Computed values

Q: What does r²SCAN give for Hf2Zr2In (I4/mmm)?
A: The energy of formation is -0.15 eV per atom.

Q: What does HSEsol give for CsBaBr3 (cesium barium bromide) (No. 161)?
A: The energy of formation is -2.22 eV per atom.

Q: What does r2SCAN+rVV10 give for brannerite-type Ti2ThO6?
A: The energy of formation is -3.66 eV per atom.
In experiments on it, the formation enthalpy is -3095 kJ/mol (monoclinic (thorutite), 298 K).

Q: What does r²SCAN give for intermetallic Rh8Zn (No. 139)?
A: The energy of formation is -0.04 eV per atom.

Q: What does optB86b-vdW give for RaGa2Cl8 (radium gallium chloride) (No. 89)?
A: The energy of formation is -1.67 eV per atom.

Task: estimate the r2SCAN+rVV10 result for Ti3Ta2Tc3 (P4mm).
Answer: energy of formation -0.41 eV per atom

Task: estimate the HSEsol result for Ba3GeTeS4 (No. 62).
Answer: energy of formation -1.75 eV per atom

Q: What does r²SCAN give for Ca2YF7 (calcium yttrium fluoride) (No. 15)?
A: The energy of formation is -4.29 eV per atom.